DFT results

1. YFe5P3 (Pnma), double counting: fixed, bands: r2scan, kelvin: 600: r2SCAN+DMFT at 600 K with a fixed double counting, paramagnetic DMFT bandgap E_g in the PM phase 0.0 eV, maximum single-axis long-lived local moment of the paramagnetic phase from DMFT 1.01 μB, max. local √⟨m_z²⟩ (DMFT) 2.03 μB
2. strontium cobalt nitride Sr2Co2N3 (P-4m2, #115): r2SCAN meta-GGA net magnetic moment μ 0.00 μ_B/atom
3. Ba2WS5 (I4mm): r2SCAN meta-GGA ΔE_f -1.53 eV per atom
4. NbCr3C3 (R3m), double counting: fixed, bands: pbesol, kelvin: 600: PBEsol+DMFT at 600 K with a fixed double counting, paramagnetic DMFT bandgap E_g in the PM phase 0.0 eV, DMFT mass renormalization 2.05, Sommerfeld constant per formula unit calculated within DMFT 34.1 mJ/(mol K²), maximum single-axis long-lived local moment of the paramagnetic phase from DMFT 1.17 μB, max. local √⟨m_z²⟩ (DMFT) 2.22 μB
5. strontium silver oxide Sr2Ag2O3 (Cc, #9): r2SCAN meta-GGA net magnetic moment μ 0.00 μ_B/atom
6. Cs3PdPb4 (Pmmn), (110) surface: r2SCAN meta-GGA γ_surf 0.18 J m⁻²
7. Hf2TeO6 (C2/c): r2SCAN+rVV10 calculated bandgap energy 2.87 eV
8. barium bismuth oxide Ba4Bi2O9 (P2_1/c, #14): HSE06 hybrid DFT calculated direct band gap 1.68 eV
9. Cu4GeO4 (Pcca, #54): r2SCAN meta-GGA net magnetic moment μ 0.00 μ_B/atom
10. intermetallic V3CrRu4 (Im-3m, #229): r2SCAN meta-GGA net magnetic moment μ 0.57 μ_B/atom
11. intermetallic Ag3Zn (Fm-3m, #225), ISPIN = 1: r2SCAN+rVV10 volume 16.2 Å³ per atom
12. C3NRe6W (P6_3mc, #186): r2SCAN meta-GGA volume 11.3 Å³ per atom
13. hafnium titanium nitride HfTi2N4 (C2/c, #15): r2SCAN meta-GGA volume 11.5 Å³ per atom
14. platinum tin iridium sulfide PtSnIrS5 (P-1, #2): r2SCAN+rVV10 volume 20.8 Å³ per atom
15. Pb2TiTcO6 (C2/m), (101) surface: r2SCAN meta-GGA IP 4.10 eV
16. CaYNiF7 (Pmn21): r2SCAN+U maximum magnetic moment on an individual atom 1.76 μB, magnetization 0.00 T, energetic preference for ferromagnetism over the lowest-lying alternative ordering -6 meV per magnetic atom
17. LiInSnSe4 (I212121): HSEsol ΔE_f -0.69 eV per atom
18. hafnium titanium nitride HfTiN2 (R-3m, #166): r2SCAN meta-GGA volumetric mass density 9.94 g cm⁻³, decomposition energy ΔE_d (compound minus competing phases) 34 meV per atom, density of states at the Fermi level 0.39 per eV per atom
19. PdGeAs2 (P21/c): r2SCAN+rVV10 calculated bandgap energy 0.00 eV
20. intermetallic CuPb3 (Cmce, #64), ISPIN = 1: r2SCAN+rVV10 volume 25.4 Å³ per atom
21. Be2Mg2N2O (R-3m, #166): HSE06 hybrid DFT calculated bandgap energy 5.48 eV
22. iron vanadium oxide Fe13V8O32 (C2/m, #12), (100) facet: r2SCAN meta-GGA γ_surf 0.98 J m⁻²
23. C2Ca-III (C2/m, #12): r2SCAN meta-GGA r2SCAN high-frequency relative permittivity 3.67
24. yttrium molybdenum oxide Y2MoO5 (C2/m, #12): r2SCAN meta-GGA volume 13.2 Å³ per atom